DFT results

Within r2SCAN, SrLa$_{3}$Ru (Pm$\bar{3}$m) is found to have a states at the Fermi level per eV per atom of its element (Sr 4d) of 0.48, a states at the Fermi level per eV per atom of its element (La 5d) of 0.88, a states at the Fermi level per eV per atom of its element (La 4f) of 0.076 and a states at the Fermi level per eV per atom of its element (Ru 4d) of 0.14.

Pt$_{3}$Sb$_{2}$ (Ibam) was studied in r2SCAN, where its interband ε2 (0.5 eV) equals 49, its interband ε2 (0.75 eV) equals 45, its interband ε2 (1 eV) equals 40, its interband ε2 (1.25 eV) equals 36, its interband ε2 (1.5 eV) equals 33 and its interband ε2 (2 eV) equals 19.

Within r2SCAN, Na8VP4 (Fd-3m) is found to have a theoretical whole band gap of the insulating spin of 1.74 eV.

CoNi$_{4}$Ga$_{5}$ (P4/mmm) was studied in r2SCAN, where its volume equals 11.9 Å³/atom.

CuGaP$_{2}$Cl$_{4}$ (Ccce) was studied in r2SCAN+rVV10, where its hole density of states mass equals 16 m_e, its effective density of valence states at 300 K equals 1.6e+21 per cm³ and its distance to the next valence band equals 0.00 eV.

Mg$_{2}$Al$_{2}$Se$_{3}$S$_{2}$ (P$\bar{3}$m1) was studied in r2SCAN+rVV10, where its elastic constant (C11) equals 109 GPa, its elastic constant (C12) equals 35.6 GPa, its elastic constant (C13) equals 14.5 GPa, its elastic constant (C33) equals 54.7 GPa, its elastic constant (C44) equals 13.3 GPa and its elastic constant (C14) equals 1.3 GPa.

AgCrSnCl$_{6}$ (P312) was studied in HSE06, where its sizes of the largest moments within atomic spheres (Cr) equals 2.79 μB.

RaPb$_{2}$P$_{2}$ (R$\bar{3}$m) was studied in r2SCAN+rVV10, where its mean electron effective mass equals 0.17 m_e.

Within r2SCAN, Fe$_{13}$Pt$_{3}$ (Amm2) is found to have a resistivity times mean free path along worst axis of 14.0 ×10⁻¹⁶ Ω m² and a spin polarisation of current of 85 %.

Within r2SCAN, Li$_{4}$FeSbPo$_{2}$O$_{12}$ (P1) is found to have a field gradient Vzz (Fe) of 3.29 ×10²¹ V/m², a field gradient's asymmetry (Fe) of 0.21, a field gradient Vzz (Sb) of -3.63 ×10²¹ V/m², a field gradient's asymmetry (Sb) of 0.05, a quadrupole coupling size (Sb) of 47.7 MHz and a highest NQR line (Sb) of 14.3 MHz.

Ba$_{6}$Ga$_{5}$O (R$\bar{3}$c) was studied in r2SCAN, where its electrons per atom (filled shells, O 2p) equals 5.3 and its band centre from the Fermi level (filled shells, O 2p) equals -3.99 eV.

Within r2SCAN+U, cubic double perovskite Sr$_{2}$CrReO$_{6}$ is found to have a site moments (Cr) of 2.25 μB and a site moments (Re) of -0.85 μB.

ScHf$_{3}$N (Pmn2$_{1}$) was studied in r2SCAN, where its interband ε2 (3 eV) equals 11 and its interband ε2 (5 eV) equals 6.4.

Fe$_{5}$O$_{4}$F$_{8}$ (Cmmm) was studied in r2SCAN+U, where its elastic constant (C44) equals 40.1 GPa, its elastic constant (C55) equals 32.0 GPa and its elastic constant (C66) equals 22.1 GPa.

La$_{2}$YHfN$_{4}$ (P2/m) was studied in r2SCAN, where its bulk modulus equals 171 GPa.

Within r2SCAN, Sr$_{5}$Mo$_{2}$N$_{7}$ (P$\bar{1}$) is found to have an elastic constant (C44) of 35.6 GPa, an elastic constant (C55) of 25.9 GPa, an elastic constant (C66) of 40.1 GPa, an elastic constant (C14) of 5.3 GPa, an elastic constant (C15) of 11.9 GPa and an elastic constant (C16) of -8.7 GPa.